Q: What does DFT-HSE06 give for Ag4AlGa3Te8 in P1?
A: The mixing energy relative to AgGaTe2 and AgAlTe2 in the P21/c structure is 0.508 meV/atom.